{"compound": "monoclinic Ti6BN3", "space_group": "P2_1/m", "method": "r²SCAN", "elongation of the Wulff polyhedron": 1.02, "equilibrium morphology flatness": 1.113, "percentage of total facet area from the dominant form in the equilibrium morphology [%]": 20, "surface energy weighted by Wulff facet area fractions [J m⁻²]": 2.28, "formation energy of a 5 nm nanoparticle [eV atom⁻¹]": -1.153, "sphericity Ψ of the equilibrium particle shape": 0.93}
{"compound": "rhombohedral Mg2HfSn(SO4)6", "space_group": "R3", "method": "r²SCAN", "V/N [Å³/atom]": 13.8}
{"compound": "monoclinic BiTeS", "space_group": "C2/m", "method": "r2SCAN+rVV10", "computed bandgap [eV]": 0.00}
{"compound": "orthorhombic CdBeTe2", "space_group": "Pna2_1", "system": "start: r²SCAN", "method": "GW (G0W0 from r2SCAN)", "computed bandgap [eV]": 3.12}